Calculated properties

PBEsol+DMFT gives β-MoB a maximum long-time d-shell magnetic moment in the paramagnetic phase of 0.065 μ_B, a largest instantaneous d-shell magnetic moment of 1.718 μ_B and a ratio of the quasiparticle effective mass to the band mass of 1.089. r²SCAN gives the Ru-Rh-Cd-Sn compound RuRhCdSn (space group F4̄3m, No. 216) (same cell size and shape as RuRhZnSn) a calculated energy gap of 0.0 eV. SevenNet-l3i5 (machine-learned potential) predicts that tantalum carbide (Ta₆C₅) (space group C2/m, No. 12) (-1% (001) biaxial strain) has a cell volume per atom of 12 Å^3/atom. r²SCAN predicts that the Pd-In-Sn compound PdInSn (space group P6₃mc, No. 186) has a density of states within about 0.2 eV of the Fermi energy of 0.347 states/eV per atom, an intraband plasma frequency ωp (isotropic average) of 6.544 eV, a free-carrier plasma energy in the ab plane of 7.018 eV, an ωp ∥ c of 5.476 eV, a ρ × λ (directional average) of 12.21 10⁻¹⁶ Ω m² and a basal-plane ρλ of 10.74 10⁻¹⁶ Ω m².